LDA predicts that a two-dimensional (2D) nanosheet of WSeTe (Pmmn, orthorhombic) (thickness of 2 layers) has an electron affinity of 3.9 eV.